Computed values

[DFT-r2SCAN] Co3PdNi (space group Cmcm), (001) surface, 6.0 Å film: theoretical band-gap energy = 0.0 eV
[DFT-r2SCAN] TlAlMo₂O₈ (thallium aluminum molybdenum oxide) (space group P3̄m1), neutral Tl self-interstitial (Tlᵢ), 36-atom cell, from the pure elements: formation energy E_f = 1.9 eV
[DFT-PBEsol] Mg-Sc-Co compound MgSc₂Co (space group P4/mmm), (110) surface plane, 6.6 Å film: avg. NN distance r_NN = 2.690 Å, film thickness measured between the outermost atomic centers = 4.477 Å, minimum nearest-neighbour distance = 2.460 Å
[AM05] Ti-W-Al compound Ti₂WAl (space group Fm3̄m), (110) surface plane, 4.5 Å film: density of states within about 0.2 eV of the Fermi energy = 1.619 states/eV per atom
[HSEsol] TaNiGe (tantalum nickel germanide) (space group Pnma), (001) surface plane, 14.2 Å film: theoretical band-gap energy = 0.0 eV
[r2SCAN-L] bcc Au, substitutional Ni (Ni(Au)), 3.12% Ni: density of states within about 0.4 eV of the Fermi energy = 0.341 states/eV per atom
[DFT-HSE06] VRu₄Ge₃ (vanadium ruthenium germanide) (space group I4/mmm), (100) surface plane, 8.4 Å film: density of states within about 0.2 eV of the Fermi energy = 0.241 states/eV per atom, largest local spin magnetic moment μ_spin = 0.801 μ_B
[HSE06+D3(BJ)] WMo₂S₅Te (space group Cm), sheet, 1 layer (remark: doubtful): hole effective mass (harmonic mean over directions) = 0.506 m_e
[DFT-PBEsol] Cr-Ir compound CrIr₄ (space group I4/m), (001) surface plane, 7.5 Å film: density of states within about 0.2 eV of the Fermi energy = 1.178 states/eV per atom, spin polarization near the Fermi level = 5.06 %, largest local spin magnetic moment μ_spin = 2.139 μ_B
[OFR2] Nb-Fe-In compound NbFe₂In (space group Fm3̄m): density of states within about 0.4 eV of the Fermi energy = 0.493 states/eV per atom
[optB86b-vdW] ScBiS₃ (scandium bismuth sulfide) (space group P2₁/m), (100) surface plane, 18.3 Å film (remark: doubtful: it includes the strain energy of another functional's geometry): surface energy per unit area = 0.7 J/m²
[RS-DDH] VP₂O₇ (space group P1), neutral missing O atom (Va(O)) (site 2 of 4), 40-atom cell: theoretical widest DOS gap near the Fermi level E_F = 5.558 eV, theoretical occupied-unoccupied gap = 5.558 eV, net spin magnetisation per cell = 4 μ_B, largest local spin magnetic moment μ_spin = 0.795 μ_B
[TM] rhombohedral perovskite BiAlO₃, substitutional Ta on the Bi site (Ta(Bi)), 1 in 8 (remark: doubtful: the run may have ended in a false, metastable or unconverged electronic or spin state): net spin magnetisation per cell = 0.148 μ_B, largest local spin magnetic moment μ_spin = 0.154 μ_B
[DD-r2SCANH] MgAl₂Se₂S₂ (space group C2): theoretical band-gap energy = 4.3 eV
[r2SCAN+rVV10] ordered WS₀.₅Se₁.₅ (space group Imm2), neutral W self-interstitial (Wᵢ), 24-atom cell (remark: doubtful: the cells may differ in a second way, such as a distortion that only some of them made, so their differences needn't come from the stated change): max. displacement of host atoms = 0.930 Å
[DFT-PBEsol] Mn-Ir-Al compound MnIr₂Al₄ (space group R3̄m): formation energy from the elements = -0.7 eV/atom
[DFT-HSE06] Ca₂Zn₂SiGe (space group P6̄m2) (remark: doubtful: the average over energy may be far from the value at the Fermi level itself, and can even change the other way): density of states within about 0.4 eV of the Fermi energy = 0.191 states/eV per atom
[DFT-r2SCAN] Ti₃Te (titanium telluride) (space group Pm3̄m), (111) surface plane, 9.4 Å film: theoretical band-gap energy = 0.0 eV
[DFT-r2SCAN] rhombohedral BiFeO3 (space group R3c), Se substituting for Fe, 1 in 8 (remark: doubtful: the moment doesn't fit the electron count, so bands are partly filled on this k-mesh): net spin magnetisation per cell = 5.362 μ_B, largest local spin magnetic moment μ_spin = 3.840 μ_B
[DFT-r2SCAN] HfW3Pd4Si4 (space group Pm) (remark: doubtful: the cell and its end members may not have kept one structure): E_mix (ref. WPdSi and HfPdSi, both Pnma) = -9.370 meV per atom
[vdW-DF-C09] Sr-Y-Zn compound Sr₃YZn₄ (space group P4/mmm), (110) surface plane, 10.6 Å film: vacuum work function = 1.6 eV
[DFT-HSE06] Ti-Ni compound Ti₅Ni₃ (space group P4/mmm), (110) surface plane, 10.5 Å film: vacuum work function = 3.9 eV
[DFT-PBEsol] RuNi6Zn (space group P4/mmm), neutral Ni vacancy (next to 8 Ni, 2 Ru and 2 Zn), 32-atom cell: density of states within about 0.4 eV of the Fermi energy = 1.410 states/eV per atom, spin polarization near the Fermi level = -0.86 %, net spin magnetisation per cell = 1.199 μ_B, largest local spin magnetic moment μ_spin = 0.123 μ_B
[DFT-HSE06] Pt-Pd compound Pt₃Pd (space group P6₃/mmc), (0001) surface plane, 7.0 Å film: density of states within about 0.2 eV of the Fermi energy = 0.950 states/eV per atom